Relaxed structures from a DFT study of an Al vacancy near the interface of Al2O3 on Al0.25Ga0.75N(0001)

They can include metastable forms and reference structures, such as a clean host or a free molecule. Learned potentials proposed many of the starting structures, and made any amorphous part.

A periodic cell (Al141Ga112H8N150O158, net moment 3 μB), relaxed in HSE06:
569
Lattice="11.037 11.47 0 -11.92 11.47 0 -0.3357 -0.4538 23.5157" pbc="T T T"
N -8.432 12.357 0.018
N 3.047 12.36 0.01
N -6.347 14.65 0.046
N 5.133 14.656 0.037
N 2.526 3.999 0.121
N -0.531 4.796 0.118
N -3.638 5.498 0.072
N 0.798 10.093 0.062
N 2.086 15.476 0.113
N -0.974 16.267 0.117
N -4.081 16.967 0.073
N 0.358 21.563 0.066
N 0.354 1.684 0.205
N 4.708 6.29 0.204
N -4.56 8.596 0.19
N 6.919 8.594 0.184
N 3.945 9.331 0.25
N -0.093 13.156 0.192
N -3.201 13.87 0.157
N 8.28 13.871 0.155
N 4.267 17.763 0.208
N 1.73 7.081 0.275
N -1.442 7.847 0.327
N -7.534 9.331 0.256
N -2.368 10.924 0.329
N 9.113 10.924 0.328
N -5.388 11.635 0.324
N 6.095 11.636 0.306
N 1.291 18.555 0.284
N -1.882 19.316 0.328
Ga 2.563 10.627 0.746
Al -6.75 12.93 0.73
Al 4.735 12.933 0.712
Ga -9.74 13.65 0.726
Ga 1.732 13.656 0.706
Ga -4.576 15.191 0.69
Ga 6.904 15.192 0.687
Ga -1.005 3.008 0.754
Ga 1.219 5.255 0.805
Ga -1.91 6.003 0.81
Ga -4.943 6.767 0.783
Al 3.481 7.572 0.84
Ga 0.353 8.353 0.85
Ga -8.915 10.625 0.761
Ga -0.527 11.345 0.803
Ga -1.449 14.479 0.753
Ga -7.604 15.936 0.768
Ga 3.874 15.936 0.767
Ga 0.777 16.727 0.804
Ga -2.353 17.472 0.809
Ga -5.386 18.236 0.782
Al 3.042 19.046 0.85
Ga -0.966 22.811 0.809
Ga -2.814 9.096 0.902
Ga 8.663 9.095 0.899
Al -5.817 9.837 0.864
Al 5.665 9.84 0.851
Al -3.641 12.19 0.885
Al 7.84 12.191 0.88
Ga -0.09 19.825 0.854
N -0.968 2.972 2.708
N 4.309 4.492 2.728
N -4.961 6.801 2.739
N 6.514 6.803 2.739
N 3.388 7.558 2.723
N 5.661 9.899 2.734
N -8.932 10.669 2.723
N 2.55 10.674 2.716
N -0.532 11.378 2.744
N -6.755 12.865 2.675
N 4.735 12.868 2.651
N -9.772 13.64 2.702
N 1.697 13.648 2.676
N -1.412 14.444 2.707
N -4.53 15.199 2.69
N 6.952 15.199 2.688
N 3.868 15.96 2.728
N 2.952 19.032 2.737
N 1.234 5.302 2.759
N -1.87 6.017 2.765
N 0.393 8.308 2.788
N -2.756 9.093 2.82
N 8.72 9.093 2.816
N -5.823 9.892 2.751
N 10.944 11.372 2.752
N -3.683 12.155 2.763
N 7.798 12.156 2.759
N 0.791 16.776 2.758
N -2.316 17.487 2.765
N -0.054 19.78 2.795
Ga 2.544 3.976 3.345
Ga -7.615 9.367 3.348
Ga 3.86 9.374 3.317
Al -5.423 11.654 3.338
Al 6.057 11.657 3.331
Al -8.482 12.401 3.337
Al 2.999 12.413 3.287
Ga -0.081 13.171 3.35
Ga -6.288 14.665 3.32
Ga 5.193 14.664 3.319
Ga 2.1 15.446 3.343
Ga 0.36 1.699 3.354
Ga -0.534 4.748 3.38
Ga -3.651 5.505 3.356
Ga 4.743 6.287 3.353
Al 1.677 7.045 3.372
Ga -1.409 7.81 3.385
Ga -4.528 8.58 3.407
Ga 6.946 8.584 3.405
Ga 0.82 10.124 3.385
Ga -2.315 10.893 3.396
Ga 9.159 10.891 3.391
Ga -3.192 13.949 3.354
Ga 8.289 13.948 3.352
Ga -0.977 16.221 3.379
Ga -4.097 16.977 3.358
Ga 4.306 17.753 3.352
Al 1.235 18.516 3.374
Ga -1.857 19.279 3.382
Ga 0.363 21.587 3.398
N 4.003 9.226 5.224
N -5.407 11.648 5.24
N 6.085 11.653 5.237
N 3.011 12.606 5.167
N 0.31 1.721 5.313
N -2.696 2.477 5.313
N 2.54 3.971 5.299
N -0.556 4.703 5.342
N -3.671 5.544 5.311
N -6.687 6.314 5.311
N 4.792 6.297 5.312
N 1.657 7.023 5.276
N -1.454 7.827 5.337
N -7.642 9.387 5.3
N -10.655 10.129 5.344
N 0.621 10.072 5.289
N -2.323 10.847 5.35
N 9.173 10.84 5.346
N -8.52 12.366 5.255
N -0.142 13.203 5.312
N -3.145 13.95 5.315
N -6.279 14.679 5.279
N 5.211 14.692 5.279
N 2.091 15.462 5.297
N -1 16.182 5.341
N -4.114 17.016 5.313
N 1.221 18.511 5.274
N -1.883 19.309 5.334
N -4.493 8.562 5.358
N 7.003 8.561 5.357
Ga 2.093 2.189 5.945
Al -0.977 2.956 5.946
Ga -4.061 3.737 5.917
Ga 4.316 4.495 5.891
Ga -1.881 6.019 5.922
Al -4.951 6.806 5.909
Al 6.524 6.808 5.908
Ga -8.051 7.582 5.914
Ga 3.408 7.55 5.932
Al -2.745 9.087 5.931
Al 8.742 9.086 5.931
Ga -5.849 9.868 5.912
Ga 5.659 9.886 5.928
Al -8.93 10.631 5.923
Ga -3.647 12.156 5.925
Ga 7.849 12.154 5.924
Ga -6.75 12.897 5.9
Ga 4.755 12.898 5.913
Al -1.427 14.437 5.946
Ga -4.512 15.206 5.916
Ga 3.874 15.974 5.886
Ga 0.773 16.734 5.949
Ga -2.322 17.5 5.92
Ga -0.095 19.8 5.936
Ga -0.09 -0.08 5.962
Ga 1.217 5.242 5.952
Ga 0.345 8.296 5.957
Ga -0.55 11.42 5.983
Ga 1.624 13.678 5.96
N 4.268 4.49 7.834
N -4.947 6.806 7.798
N 6.531 6.808 7.798
N -2.728 9.099 7.83
N 8.757 9.1 7.828
N -8.913 10.607 7.825
N 3.826 15.966 7.831
N -0.058 -0.05 7.921
N 2.056 2.227 7.924
N -0.981 2.904 7.859
N -4.042 3.7 7.871
N 1.249 5.224 7.93
N -1.864 6.007 7.865
N -8.047 7.623 7.868
N 3.43 7.607 7.875
N 0.34 8.303 7.897
N -5.895 9.877 7.861
N 5.594 9.877 7.866
N -0.514 11.427 7.931
N -3.644 12.179 7.886
N 7.841 12.176 7.885
N -6.764 12.915 7.853
N 4.721 12.917 7.856
N 1.606 13.708 7.928
N -1.425 14.378 7.86
N -4.486 15.172 7.871
N 0.806 16.702 7.927
N -2.304 17.485 7.863
N -0.093 19.788 7.886
N 2.555 10.6 8.058
Ga -6.722 6.299 8.412
Ga 4.761 6.288 8.417
Ga -4.52 8.618 8.437
Ga 6.969 8.616 8.44
Ga -6.294 14.703 8.44
Ga 5.185 14.71 8.439
Al 0.329 1.689 8.543
Al -2.731 2.449 8.46
Al 2.57 3.967 8.481
Ga -0.574 4.716 8.507
Ga -3.641 5.522 8.468
Ga 1.676 7.049 8.52
Ga -1.431 7.787 8.509
Al 3.881 9.35 8.466
Al -7.623 9.379 8.467
Ga -10.67 10.096 8.536
Ga 0.768 10.085 8.541
Ga -2.298 10.889 8.504
Ga 9.195 10.887 8.501
Ga -5.424 11.662 8.502
Ga 6.059 11.663 8.51
Ga -8.527 12.391 8.51
Ga 2.954 12.42 8.504
Al -3.175 13.922 8.46
Al 2.127 15.449 8.48
Ga -1.016 16.192 8.505
Ga -4.08 16.994 8.467
Ga 1.237 18.527 8.507
Ga -1.86 19.264 8.505
Al -0.118 13.164 8.554
N -2.702 2.471 10.343
N -6.71 6.279 10.333
N 4.77 6.275 10.337
N -3.145 13.943 10.343
N 2.651 3.979 10.393
N -3.669 5.536 10.418
N -4.542 8.699 10.372
N 6.942 8.698 10.374
N -7.625 9.415 10.365
N 3.863 9.404 10.372
N 9.216 10.884 10.448
N -6.317 14.739 10.377
N 5.162 14.742 10.376
N 2.209 15.454 10.391
N -4.109 17.008 10.416
N 0.303 1.682 10.496
N -0.604 4.698 10.478
N 1.692 7.026 10.49
N -1.422 7.757 10.456
N -10.628 10.045 10.502
N 0.835 10.039 10.515
N -2.27 10.885 10.452
N -5.461 11.676 10.464
N 6.02 11.677 10.47
N -8.553 12.362 10.48
N 2.926 12.373 10.486
N -0.14 13.155 10.502
N -1.046 16.171 10.476
N 1.253 18.501 10.481
N -1.856 19.23 10.453
Ga -4.075 3.716 10.917
Ga 1.233 5.197 10.895
Ga -4.516 15.188 10.917
Ga 0.791 16.673 10.891
Al -1.022 2.932 11.043
Al 4.383 4.559 10.989
Ga -4.976 6.867 10.959
Ga 6.504 6.867 10.961
Ga -7.982 7.598 10.97
Ga 3.496 7.592 10.977
Ga -2.734 9.107 11.003
Ga 8.75 9.108 11.001
Al -5.886 9.908 10.986
Al 5.598 9.907 10.993
Ga -6.798 12.983 11.027
Ga 4.682 12.986 11.03
Al -1.465 14.406 11.045
Al 3.941 16.033 10.986
Ga 2.084 2.229 11.067
Al -8.925 10.601 11.11
Al 2.551 10.601 11.095
Ga -3.642 12.161 11.057
Ga 7.843 12.16 11.058
Ga 1.642 13.705 11.071
Ga -0.101 19.727 11.145
Ga -1.943 6.009 11.173
Ga 0.335 8.251 11.152
Ga -11.978 11.287 11.183
Ga -0.507 11.288 11.191
Ga -2.382 17.482 11.171
H -3.607 12.194 12.597
H 7.884 12.189 12.597
O 1.155 4.987 12.724
O -4.872 7.35 12.723
O 6.606 7.35 12.725
O -6.145 9.907 12.727
O 5.334 9.908 12.732
O 0.713 16.462 12.72
O -7.596 7.48 12.772
O 3.882 7.477 12.777
O -2.404 8.958 12.824
O -7.181 13.491 12.846
O 4.3 13.492 12.849
O -4.585 14.838 12.75
O 6.894 14.836 12.75
O -7.183 16.229 12.754
O 4.296 16.231 12.752
O -2.844 20.429 12.823
O -1.073 2.975 12.869
O -8.886 10.787 12.907
O 2.591 10.786 12.898
O -1.516 14.449 12.87
O 1.879 2.425 12.99
O -2.473 6.111 13.008
O -0.245 10.729 12.997
O 1.437 13.903 12.993
O -2.914 17.583 13.007
O -0.203 19.344 13.048
O -0.679 22.197 12.989
O 0.236 7.871 13.053
Al -3.315 7.646 13.558
Al -6.227 14.85 13.628
Al 5.251 14.853 13.629
Al -3.756 19.118 13.558
Al 0.512 3.557 13.668
Al -6.15 8.294 13.693
Al 5.327 8.294 13.695
Al 0.069 15.035 13.668
Al -2.722 2.848 13.75
Al 3.999 6.038 13.8
Al 0.838 6.368 13.789
Al -7.312 10.734 13.834
Al 4.162 10.735 13.833
Al -3.165 14.319 13.751
Al 3.556 17.511 13.796
Al 0.396 17.842 13.786
Al -0.899 9.192 13.949
Al -1.338 20.664 13.945
Al -8.592 13.628 13.984
Al 2.886 13.629 13.984
Al 1.143 11.149 14.188
Al -10.336 11.151 14.19
O -0.365 5.355 14.601
O -3.221 12.747 14.624
O 8.256 12.748 14.624
O -0.806 16.825 14.597
O 1.972 17.639 14.647
O 2.414 6.166 14.65
Al -2.145 5.704 14.796
O -4.506 8.561 14.753
O 6.973 8.561 14.754
O -6.369 11.868 14.816
O 5.111 11.866 14.816
O -7.763 14.992 14.848
O 3.714 14.994 14.848
Al -2.586 17.175 14.795
O -6.369 6.78 14.912
O 5.111 6.779 14.915
O -7.228 9.305 14.866
O 4.246 9.305 14.866
O -1.882 7.6 14.99
O 2.67 12.148 14.987
O -8.812 12.152 14.992
O -2.323 19.07 14.989
O 0.447 0.797 15.068
O -2.452 3.954 15.051
O 0.751 9.645 15.123
O -1.994 10.194 15.118
O 9.486 10.194 15.115
O 0.009 12.266 15.071
O -5.219 14.378 15.082
O 6.257 14.378 15.083
O -2.893 15.425 15.051
O 0.31 21.116 15.123
Al -1.743 11.915 15.26
Al 9.732 11.915 15.261
O 0.844 3.349 15.401
Al -4.867 12.551 15.434
Al 6.611 12.551 15.434
O 0.402 14.821 15.401
O -3.953 5.85 15.534
O -4.394 17.32 15.535
Al -3.463 9.539 15.839
Al 8.017 9.539 15.838
Al -4.963 7.238 16.006
Al 6.517 7.239 16.007
Al -3.973 4.136 16.183
Al -4.414 15.607 16.183
Al -0.117 4.739 16.329
Al -0.558 16.211 16.329
Al 2.361 6.344 16.421
O -4.201 11.007 16.405
O 7.281 11.007 16.405
Al -7.398 12.22 16.354
Al 4.082 12.218 16.354
Al 1.92 17.815 16.418
Al 0.554 1.928 16.559
Al -7.446 9.027 16.555
Al 4.032 9.025 16.555
Al 0.113 13.4 16.559
Al -7.563 15.324 16.591
Al 3.916 15.324 16.59
O -8.96 8.098 16.729
O 2.517 8.096 16.73
O -1.163 1.284 16.781
O -1.729 5.689 16.82
Al 0.991 9.104 16.772
O -1.604 12.756 16.779
O -2.169 17.159 16.819
Al 0.55 20.575 16.772
O 0.746 6.137 16.87
Al -1.832 7.469 16.91
O 0.304 17.61 16.866
Al -2.273 18.939 16.91
O -3.489 8.172 16.98
O -5.761 12.8 17.033
O 5.718 12.799 17.034
O -3.929 19.642 16.98
O -8.098 13.729 17.138
O 3.381 13.728 17.136
O -6.166 7.945 17.221
O 5.313 7.944 17.222
O -5.985 15.88 17.233
O 5.493 15.882 17.232
O 3.273 5.109 17.29
O -0.67 8.773 17.302
O -7.523 10.657 17.298
O 3.956 10.656 17.298
O 2.83 16.579 17.288
O -1.111 20.244 17.302
O -0.203 3.411 17.555
O -0.643 14.882 17.555
O -2.984 3.702 17.668
O -3.425 15.172 17.668
Al -4.751 11.751 17.928
Al 6.729 11.75 17.927
Al -1.864 2.384 17.953
O -10.409 12.797 18.001
O 1.07 12.798 18.002
Al -2.305 13.854 17.953
O -9.914 9.802 18.361
O 1.564 9.802 18.36
Al -2.398 5.243 18.559
O -3.429 12.572 18.646
O 8.05 12.572 18.648
Al -2.839 16.713 18.56
Al -8.656 13.703 18.815
Al 2.824 13.704 18.815
O -1.753 7.112 18.862
Al -6.414 7.585 18.944
Al 5.064 7.583 18.944
O -2.194 18.581 18.861
Al -1.2 9.209 18.975
Al -1.639 20.681 18.975
O -5.576 10.705 19.087
O 5.904 10.702 19.086
Al -10.398 11.383 19.102
Al 1.079 11.383 19.1
Al -6.032 16.014 19.054
Al 5.447 16.018 19.052
O 2.104 3.59 19.218
Al 2.925 5.219 19.245
O -2.796 10.017 19.22
O 8.684 10.017 19.219
Al -7.396 10.568 19.214
Al 4.084 10.567 19.211
O -0.635 10.923 19.183
O 1.664 15.062 19.22
Al 2.485 16.691 19.243
O -1.075 22.394 19.186
Al 0.275 3.364 19.338
O 4.647 5.919 19.303
O -7.74 8.731 19.263
O 3.739 8.73 19.263
Al -0.166 14.834 19.338
O 4.206 17.392 19.299
O 1.682 6.562 19.359
O 1.24 18.033 19.357
O -0.925 2.063 19.483
O -0.837 4.842 19.498
Al 1.94 8.366 19.525
O -8.524 11.993 19.471
O 2.956 11.993 19.47
O -1.366 13.532 19.482
O -7.137 14.664 19.533
O 4.343 14.667 19.531
O -1.279 16.312 19.5
Al 1.499 19.836 19.527
O -3.951 5.119 19.576
Al -2.076 11.862 19.567
Al 9.403 11.862 19.567
O -4.393 16.587 19.576
Al -0.187 6.572 19.694
Al -4.373 9.604 19.729
Al 7.108 9.602 19.726
Al -0.628 18.043 19.694
O -4.993 8.016 19.812
O 6.488 8.014 19.81
O 0.114 8.428 19.956
O -0.326 19.897 19.957
O -10.338 11.122 21.02
O 1.14 11.122 21.015
O 0.541 3.529 21.22
O 3.041 5.037 21.174
O -7.501 10.528 21.191
O 3.979 10.528 21.186
O -5.213 13.472 21.227
O 6.266 13.476 21.225
O 0.099 14.999 21.219
O 2.601 16.512 21.172
O -9.436 8.586 21.346
O 2.043 8.587 21.344
O -2.638 11.997 21.292
O 8.841 11.997 21.292
O -8.521 13.67 21.429
O 2.958 13.672 21.424
Al -6.702 14.325 21.42
Al 4.778 14.329 21.418
O -6.133 16.148 21.423
O 5.345 16.153 21.423
O -2.551 3.767 21.479
Al -3.895 5.045 21.516
O -0.674 6.287 21.457
O -4.251 9.674 21.499
O 7.231 9.671 21.496
Al -8.742 11.843 21.55
Al 2.738 11.844 21.54
O -2.993 15.235 21.48
Al -4.337 16.513 21.516
O -1.113 17.756 21.458
O -3.47 6.843 21.608
O -6.663 7.558 21.603
O 4.816 7.555 21.599
O -1.463 9.196 21.625
Al 0.469 9.517 21.626
O -3.909 18.31 21.607
O -1.902 20.665 21.626
Al 0.029 20.987 21.631
Al -0.893 4.465 21.715
Al 1.794 15.028 21.744
Al -1.335 15.934 21.714
Al 2.234 3.554 21.751
Al -4.863 7.992 21.76
Al 6.618 7.989 21.756
Al -3.598 13.507 21.777
Al 7.882 13.509 21.775
Al 4.463 5.81 21.852
Al -7.815 8.922 21.905
Al 3.665 8.92 21.898
Al 4.021 17.283 21.857
Al -1.859 7.459 22.017
Al -2.739 10.393 22.026
Al 8.742 10.393 22.025
Al -2.299 18.928 22.017
H 0.012 1.209 22.702
H -0.445 12.682 22.688
H 1.36 6.647 22.772
H -5.695 11.161 22.815
H 5.795 11.162 22.799
H 0.925 18.126 22.781
